First-principles data

formula, symmetry, method, result
ZrPd12Au6, R-3, r2SCAN, states at the Fermi level per eV per atom of its element (Zr 4d) 0.20; states at the Fermi level per eV per atom of its element (Pd 4d) 0.41; states at the Fermi level per eV per atom of its element (Au 5d) 0.11
Mg1 Rh6 Ru1, P4/mmm, r2SCAN, states at the Fermi level per eV per atom of its element (Ru 4d) 1.12; states at the Fermi level per eV per atom of its element (Rh 4d) 0.85
Y2Au4Zn, C2/m, r2SCAN, states at the Fermi level per eV per atom of its element (Y 4d) 0.71; states at the Fermi level per eV per atom of its element (Au 5d) 0.057; states at the Fermi level per eV per atom of its element (Zn 3d) 0.006
HfNi2Zn3, P6/mmm, r2SCAN, states at the Fermi level per eV per atom of its element (Hf 5d) 1.51; states at the Fermi level per eV per atom of its element (Ni 3d) 0.59; states at the Fermi level per eV per atom of its element (Zn 3d) 0.020
Ca1 Co2 O10 P2, Fddd, r2SCAN+U, states at the Fermi level per eV per atom of its element (Ca 3d) 0.008; states at the Fermi level per eV per atom of its element (Co 3d) 0.29; states at the Fermi level per eV per atom of its element (P 3p) 0.004; states at the Fermi level per eV per atom of its element (O 2p) 0.25
Ag1 Se3 Te2, I4/mmm, r2SCAN+rVV10, states at the Fermi level per eV per atom of its element (Ag 4d) 0.22; states at the Fermi level per eV per atom of its element (Te 5s) 0.018; states at the Fermi level per eV per atom of its element (Te 5p) 0.45; states at the Fermi level per eV per atom of its element (Se 4p) 0.46
Pd4Ag3Al, I4/mmm, r2SCAN, states at the Fermi level per eV per atom of its element (Pd 4d) 0.17; states at the Fermi level per eV per atom of its element (Ag 4d) 0.063; states at the Fermi level per eV per atom of its element (Al 3p) 0.35
As2 La1 Ni2 Sr1, P-3m1, r2SCAN, states at the Fermi level per eV per atom of its element (Sr 4d) 0.10; states at the Fermi level per eV per atom of its element (La 5d) 0.20; states at the Fermi level per eV per atom of its element (La 4f) 0.044; states at the Fermi level per eV per atom of its element (Ni 3d) 0.43; states at the Fermi level per eV per atom of its element (As 4s) 0.010; states at the Fermi level per eV per atom of its element (As 4p) 0.22
Ag3 F4, P6_3/m, r2SCAN, states at the Fermi level per eV per atom of its element (Ag 4d) 0.49; states at the Fermi level per eV per atom of its element (F 2p) 0.17
Pt1 Sn1 V6, Pm-3, r2SCAN, states at the Fermi level per eV per atom of its element (V 3d) 1.15; states at the Fermi level per eV per atom of its element (Pt 5d) 0.44; states at the Fermi level per eV per atom of its element (Sn 5s) 0.020; states at the Fermi level per eV per atom of its element (Sn 5p) 0.18
Er1 Ru1 Si1, Pnma, r2SCAN, states at the Fermi level per eV per atom of its element (Er 5d) 0.71; states at the Fermi level per eV per atom of its element (Ru 4d) 0.81; states at the Fermi level per eV per atom of its element (Si 3p) 0.49
S1 Sc4 Se2 Zn1, P2/m, r2SCAN, states at the Fermi level per eV per atom of its element (Zn 3d) 0.011; states at the Fermi level per eV per atom of its element (Sc 3d) 0.56; states at the Fermi level per eV per atom of its element (Se 4p) 0.069; states at the Fermi level per eV per atom of its element (S 3p) 0.031
B4 Ca2 Ir4 Pt1, Fmmm, r2SCAN, states at the Fermi level per eV per atom of its element (Ca 3d) 0.073; states at the Fermi level per eV per atom of its element (Ir 5d) 0.079; states at the Fermi level per eV per atom of its element (Pt 5d) 0.11; states at the Fermi level per eV per atom of its element (B 2p) 0.059
C4 Rh1 Sc3, C2/m, r2SCAN, states at the Fermi level per eV per atom of its element (Sc 3d) 0.21; states at the Fermi level per eV per atom of its element (Rh 4d) 0.24; states at the Fermi level per eV per atom of its element (C 2p) 0.14
Ga2 Ir1 Sc6, Immm, r2SCAN, states at the Fermi level per eV per atom of its element (Sc 3d) 0.51; states at the Fermi level per eV per atom of its element (Ir 5d) 0.094; states at the Fermi level per eV per atom of its element (Ga 4s) 0.017; states at the Fermi level per eV per atom of its element (Ga 4p) 0.41
Ag2 Cl8 Cs1 Zr1, P-1, r2SCAN+rVV10, states at the Fermi level per eV per atom of its element (Ag 4d) 0.52; states at the Fermi level per eV per atom of its element (Zr 4d) 0.023; states at the Fermi level per eV per atom of its element (Cl 3p) 0.24
Ni1 Zn3, P6_3/mmc, r2SCAN, states at the Fermi level per eV per atom of its element (Ni 3d) 0.56; states at the Fermi level per eV per atom of its element (Zn 3d) 0.009
Nb1 Se8 Ti3, R-3m, r2SCAN+rVV10, states at the Fermi level per eV per atom of its element (Ti 3d) 0.79; states at the Fermi level per eV per atom of its element (Nb 4d) 1.33; states at the Fermi level per eV per atom of its element (Se 4p) 0.17
CoIrGaAl, F-43m, r2SCAN, states at the Fermi level per eV per atom of its element (Co 3d) 0.33; states at the Fermi level per eV per atom of its element (Ir 5d) 0.24; states at the Fermi level per eV per atom of its element (Ga 4s) 0.012; states at the Fermi level per eV per atom of its element (Ga 4p) 0.12; states at the Fermi level per eV per atom of its element (Al 3p) 0.11
Ca4 Ga3 Pd2, C2/m, r2SCAN, states at the Fermi level per eV per atom of its element (Ca 3d) 0.34; states at the Fermi level per eV per atom of its element (Pd 4d) 0.17; states at the Fermi level per eV per atom of its element (Ga 4s) 0.039; states at the Fermi level per eV per atom of its element (Ga 4p) 0.52
Pd2 Pt1 Ti1, Amm2, r2SCAN, states at the Fermi level per eV per atom of its element (Ti 3d) 0.37; states at the Fermi level per eV per atom of its element (Pd 4d) 0.15; states at the Fermi level per eV per atom of its element (Pt 5d) 0.12
Au1 Hf1 N1, Pmmn, r2SCAN, states at the Fermi level per eV per atom of its element (Au 5d) 0.035; states at the Fermi level per eV per atom of its element (Hf 5d) 0.14; states at the Fermi level per eV per atom of its element (N 2p) 0.037
Ge6 La4 Zn5, Cmc2_1, r2SCAN, states at the Fermi level per eV per atom of its element (La 5d) 0.11; states at the Fermi level per eV per atom of its element (La 4f) 0.042; states at the Fermi level per eV per atom of its element (Zn 3d) 0.004; states at the Fermi level per eV per atom of its element (Ge 4s) 0.006; states at the Fermi level per eV per atom of its element (Ge 4p) 0.10
Ir1 Lu1 Si1, Pnma, r2SCAN, states at the Fermi level per eV per atom of its element (Lu 5d) 0.33; states at the Fermi level per eV per atom of its element (Lu 4f) 0.003; states at the Fermi level per eV per atom of its element (Ir 5d) 0.25; states at the Fermi level per eV per atom of its element (Si 3p) 0.17